[HSE06+D3(BJ)] Ta2NbMoSe8 in P-6m2, antimony on the niobium site (Sb_{Nb}), 1 in 4 (remark: doubtful: it includes the strain energy of another functional's geometry): substitutional energy = 3.93 eV
[rVV10] W2Mo3S4Se6 in Cm, sheet, 1 layer: CBM depth below vacuum = 4.09 eV
[hybrid DFT (HSE06)] YbHg in Pm-3m, (110) surface, 10.4 Å film (remark: doubtful: it includes the strain energy of another functional's geometry): surface energy = 0.69 J m⁻²
[hybrid DFT (HSE06)] CrV2WN4 in P-6m2, neutral antisite tungsten on the chromium sublattice (W_{Cr}), 32-atom cell: D(E) averaged from about 0.4 eV below to about 0.4 eV above EF = 0.384 states/eV per atom
[optB88-vdW+SOC] SrSnO3 in Imma, phosphorus on the oxygen site (P_{O}) (4-fold site), 16.7% P: M_tot per cell = 0.998 Bohr magnetons, largest local spin magnetic moment μ_spin = 0.346 Bohr magnetons, max. abs. orbital moment on a single atom = 0.002 Bohr magnetons
[TM] In4AlP4Sb in Imm2, neutral interstitial lithium (Li_{i}), 30-atom cell, from the pure elements (remark: doubtful: it includes the strain energy of another functional's geometry): defect formation enthalpy ΔHf = 0.05 eV
[r2SCAN+SOC] Ag2Cu7 in I4/mmm, (110) surface, 7.7 Å film: calculated band gap Eg = 0.00 eV
[hybrid DFT (HSE06)] GeSi4 in I-4m2, phosphorus on the germanium site (P_{Ge}), 1 in 10: calculated widest DOS gap near the Fermi level EF = 0.997 eV, calculated E_gap (HOMO-LUMO) = 0.000 eV [experiment: Si0.8Ge0.2 (alloy, amorphous): optical gap 1.62 eV (film, hydrogenated (a-Si1-xGex:H), glow discharge)]
[DFT (r2SCAN)] Ir3RhIn4 in I4/mmm, neutral Ir vacancy (8-fold site), 32-atom cell, from the pure elements: defect formation enthalpy ΔHf = -0.04 eV
[optPBE-vdW] Sc2NbSi2 in P4/mbm, (100) slab, 13.7 Å film: WF = 3.78 eV
[B3PW91] Sr6ZrO8 in Fm-3m: cell volume per atom = 17.5 A^3/atom
[DFT (r2SCAN)] B11 TiAu, cobalt on the titanium site (Co_{Ti}), 1 in 16: lattice parameter a = 3.325 Å, unit cell dimension c = 6.053 Å, average of the 14 shortest interatomic distances from the doping site = 2.956 Å, volumetric strain based on volume per atom = -0.565 %